| Crystal | Case | Functional | Remark | s-like net spin within the atom's PAW radius [electrons] | α minus β p-electron population in the atom's PAW sphere [electrons] |
|---|---|---|---|---|---|
| low-density amorphous InGaZnO4 (4.75 g/cm³) | O atom (neighbours Zn at 1.97 Å (which has 3 O), Zn at 2.06 Å (4 O), In at 2.13 Å (5 O), In at 2.28 Å (5 O); 5.88 Å from the defect) at an O vacancy (charge +1; the missing O was bonded to 2 In, 1 Ga and 1 Zn; nearest metals Ga at 1.9 Å, Zn at 2.4 Å, In at 2.7 Å, In at 2.8 Å and Zn at 3.4 Å) | DFT (r2SCAN) | a learned potential made the glass; this form is never the stable one in HSE06 | 0.006 | 0.077 |